Crystal; Symmetry; Case; Theory; ΔEf [eV per atom]; experiment
Ta5C4; P-3m1; -; r²SCAN+rVV10; -0.7; -
LaOI; R-3m; -; r²SCAN+rVV10; -3.0; -
Ta2RhIrSn2; Pmma; -; r²SCAN; -0.2; -
pyrite-type platinic oxide; -; -; r²SCAN+rVV10; -0.6; PtO2 (phase not stated): formation enthalpy = -134 kJ/mol (298 K)
CsInP2; #113; -; r²SCAN+rVV10; -0.5; -
Li3FeH5; Imm2; -; r²SCAN; -0.3; -
Fe2VAl; #139; spin-restricted; r²SCAN; -0.2; -
TaW3As; #129; spin-restricted; r²SCAN; -0.1; -
CePd6Bi; #225; -; r²SCAN; -0.5; -
Ba5Se4; #87; -; r²SCAN+rVV10; -2.1; -
GeSi2O6; C2/c; -; GGA-PBE; -2.4; -
CsKNi2F6; #123; -; r²SCAN+U; -2.6; -
samarium sesquioxide; #167; -; r²SCAN; -3.7; Sm2O3 (phase not stated): formation enthalpy = -1823 kJ/mol (298 K)
OsSbP; #31; -; r²SCAN; -0.3; -
Na2AgTl; #63; -; r²SCAN; -0.1; -
ErH3; Fm-3m; -; r²SCAN; -0.6; ErH3 (P-3c1): formation enthalpy = -58 kcal/mol, or -0.629 eV/atom (298 K)
LiMnN; #129; -; r²SCAN; -0.5; -
Ba2CrMoO6; #225; -; r²SCAN; -2.7; -
Pd2SeI2; I41/amd; -; r²SCAN; -0.3; -
ScBeSi; #194; -; GGA-PBE; -0.6; -
RbReN3Cl5; #71; -; r²SCAN+rVV10; -1.0; -
RbCuH2; #227; -; r²SCAN; -0.1; -
Na2NiP; #129; -; r²SCAN; -0.4; -
Li6CuFe2O10; #12; -; r²SCAN+U; -1.6; -